First-principles data

We ran HSE03 on In₃Ga₃As₄PSb (#6) (remark: doubtful: it includes the strain energy of another functional's geometry) and found that its energy relative to the composition-weighted average of In₃Ga₃As₅Sb and In₃Ga₃P₅Sb in their Pm forms is 4.263 meV/atom.